| compound | method | remark | result |
|---|---|---|---|
| La/CdTe(001) stack | r2SCAN with HSE06 band edges | this method failed a lab check: a barrier's change between two contacts on one III–V crystal; this method failed a lab check: a barrier's change between two nitrides or other such compounds on Si or Ge | electron barrier -0.21 eV; hole barrier 1.46 eV |
| Os/ZnS(110) stack | r2SCAN with HSE06 band edges | this method failed a lab check: a barrier's change between two contacts on one III–V crystal; this method failed a lab check: a barrier's change between two nitrides or other such compounds on Si or Ge | electron barrier 1.18 eV; hole barrier 2.18 eV |
| Pm-3m NiAl(110) on Pnma Sr2Sn(001) | r2SCAN+rVV10 with HSE06 band edges | this method failed a lab check: a barrier's change between two metals on one substrate | electron barrier 0.42 eV; hole barrier 0.10 eV |
| Ca$_5$Ag$_3$/Ge(111) stack | r2SCAN with HSE06 band edges | this method failed its lab check | electron barrier 0.38 eV; hole barrier 0.27 eV |
| Mg$_5$Ga$_2$/Si(111) stack | r2SCAN with HSE06 band edges | this method failed its lab check | electron barrier 0.48 eV; hole barrier 0.64 eV |
| La(001)/GaN(11$\bar{2}$0) (wurtzite structure) interface | r2SCAN+rVV10 with HSE06 band edges | - | electron barrier 1.32 eV |
| Ca$_2$N/1L InSe contact | r2SCAN+rVV10 with HSE06 band edges | the sheet didn't stay whole; this method failed a lab check: a barrier's change between two contacts, against spectra | electron barrier 0.348 eV; hole barrier 2.064 eV |
| cubic LaMg(111)/hexagonal WS$_2$(0001) contact | r2SCAN+rVV10 with HSE06 band edges | this method failed a lab check: a barrier's change between two metals on one substrate | electron barrier 0.42 eV; hole barrier 1.08 eV |
| Pm-3m ZrRu(100) on P42/nmc HfO2(001) | r2SCAN+rVV10 with HSE06 band edges | this method failed a lab check: a barrier's change between two metals on one substrate | electron barrier 1.05 eV; hole barrier 5.26 eV |
| Zr$_2$Ag/AlN(10$\bar{1}$0) stack | r2SCAN with HSE06 band edges | this method failed its lab check | electron barrier 2.30 eV; hole barrier 3.31 eV |
| VN/ZnO(0001) stack | r2SCAN with HSE06 band edges | this method failed its lab check | electron barrier 0.29 eV; hole barrier 2.21 eV |
| RhAs/InAs(001) stack | r2SCAN with HSE06 band edges | this method failed its lab check | electron barrier -0.23 eV; hole barrier 0.48 eV |